HSE06 on r2SCAN+rVV10 geometries predicts that 2H-phase WSe₂ (P63/mmc) with 6.25% substitution of Br for Se (dopant density 2.0×10²¹ cm⁻³) (bulk layered structure, periodically repeated neutral impurities, r2SCAN+rVV10 lattice of the pure host, spin-orbit coupling not included) (remark: this method missed its lab check) has a m*_e,opt of the undoped host in the RBA at matched carrier density of 0.582 m₀ and an unscreened plasma frequency ħω_p (rigid-band model of the undoped host, same electron density) of 2.18 eV.
r²SCAN predicts that GaP (F-43m) with S on 3.12% of the P sites (7.7×10²⁰ cm⁻³) (periodic array of neutral dopants, at the undoped r2SCAN lattice, no spin-orbit coupling) (remark: the same calculation in HSE06 missed its lab check; the sampled k-points may miss some valleys) has an optical effective mass of the undoped host with the same number of electrons added in a jellium background of 0.419 m₀ and a bare free-carrier plasmon energy of the impurity-free host with the same number of added electrons in jellium of 1.59 eV.